Calculated properties

Tl₂SBr₃Cl₃ [No. 42]
functional: optPBE-vdW
atomic volume: 29.2 Å³ per atom

InGa₃AlP₅ (indium gallium aluminum phosphide) [No. 44]
functional: PET-OMat-S (machine-learned potential)
heat of formation: -0.41 eV atom⁻¹

HfZrPtSe₆ (hafnium zirconium platinum selenide) [No. 156]
functional: r²SCAN-L
remark: doubtful: it includes the strain energy of another functional's geometry
heat of formation: -1.13 eV atom⁻¹

Al4PAs3 [Pmm2]
functional: r2SCAN
heat of formation: -0.66 eV atom⁻¹

YScIn₂N₄ (yttrium scandium indium nitride) [No. 123], +2.4% (001) biaxial strain
functional: revM11
remark: doubtful
calculated Eg (direct): 5.816 eV

SnPtS2Te2 [P2/m], -1.2% uniaxial strain along [100]
functional: optB88-vdW
atomic volume: 26.3 Å³ per atom

InSn [P4/mmm], at 4 GPa
functional: r2SCAN
remark: without LO-TO splitting
highest Γ-point phonon frequency: 106 cm-1

In₂GaP₂Sb [No. 119], under an applied pressure of 2 GPa
functional: r2SCAN
volume change: -2.849 %

Be₄Zn₄S₇Se [No. 156]
functional: PBEsol
atomic volume: 17.0 Å³ per atom

vulcanite CuTe [Pmmn]
functional: HSE12s+SOC
calculated energy band gap: 0.00 eV

NaScTiPbO₆ [No. 146]
functional: PBEsol
remark: doubtful
CBM effective mass: 1.03 m₀

Al₂B₃N₅ [No. 44], under an applied pressure of 6 GPa
functional: PET-OMat-S+D3(BJ) (machine-learned potential)
atomic volume: 7.4 Å³ per atom

HgTlAs3O6 [R3]
functional: MACE-MPA-0 (machine-learned potential)
atomic volume: 20.7 Å³ per atom

Zr₆C₅ (zirconium carbide) [No. 12]
functional: optB86b-vdW
remark: doubtful: it includes the strain energy of another functional's geometry
heat of formation: -0.96 eV atom⁻¹

La5AgS8 [F-43m]
functional: TASK
CBM effective mass: 0.90 m₀

Rb₂Te₅ (rubidium telluride) [No. 12]
functional: DD-RSH-CAM
calculated energy band gap: 0.88 eV

BaMg₂P₂O₈ [No. 148]
functional: evGW@r²SCAN
calculated Eg (direct): 9.197 eV

Zr₂PtS₆ (zirconium platinum sulfide) [No. 164]
functional: r²SCAN+D3(BJ)
lowest zone-center optical phonon frequency (negative if imaginary): 27.04 cm-1

ScNaSSe [No. 160]
functional: HSE06
heat of formation: -1.78 eV atom⁻¹

Lu-Zr-Ti-Co compound LuZrTi₄Co₆ [No. 139]
functional: rMS-RPBEl
D(E) averaged from about 0.4 eV below to about 0.4 eV above EF: 0.556 states/eV per atom
spin polarization around the Fermi energy: 50.53 %
highest spin moment of any atom: 1.254 μB

Cu2HfSTe2 [C2/m]
functional: PBEsol
heat of formation: -0.62 eV atom⁻¹

Mo-Rh-Pt compound Mo₂RhPt [No. 47]
functional: HSE06
D(E) averaged from about 0.2 eV below to about 0.2 eV above EF: 0.531 states/eV per atom
average electron speed at the Fermi level: 5.574 10⁵ m/s

TiRhPtIn [I-4m2]
functional: HSE06
D(E) averaged from about 0.2 eV below to about 0.2 eV above EF: 0.114 states/eV per atom

Ta-Au-Cu compound TaAu₂Cu [No. 123]
functional: PBEsol
lowest zone-center optical phonon frequency (negative if imaginary): 86.44 cm-1

LaBiIn₂O₆ (lanthanum bismuth indium oxide) [No. 44]
functional: r2SCAN
CBM effective mass: 0.88 m₀

ScAgSe2 [R3m], +1.5% uniaxial strain along [0001]
functional: PBEsol
remark: without LO-TO splitting
highest Γ-point phonon frequency: 279 cm-1

GaAlB₂N₄ [No. 38]
functional: PET-OMat-S (machine-learned potential)
heat of formation: -0.78 eV atom⁻¹

half-Heusler TiPdSn [No. 216]
functional: r2SCAN
atomic volume: 19.6 Å³ per atom

SiSSe [C2/m]
functional: HSE06+BSE
Eb (lowest direct exciton): 1.139 eV
n_BSE(589 nm): 2.253

Mg₂SiGeP₄ [No. 82]
functional: PET-OMat-S (machine-learned potential)
B0: 67 GPa

InGaAlBAs4 [I-4]
functional: PBEsol
C13: 56.97 GPa
C33: 115.9 GPa
C44: 56.76 GPa
Voigt-Reuss-Hill Poisson ratio ν_VRH: 0.257
empirical Vickers hardness estimate: 6.807 GPa
longitudinal wave velocity of the polycrystalline aggregate: 5.200 km/s

V₄GaGe (vanadium gallium germanide) [No. 123]
functional: r2SCAN
unit-cell edge length a: 3.153 angstrom
c-axis lattice parameter: 8.196 angstrom
crystal density: 7.055 g cm⁻³
mean nearest-neighbor separation: 2.582 angstrom
shortest V–X distance (X in the first shell): 2.548 angstrom
first-shell V bond distance (max.): 3.153 angstrom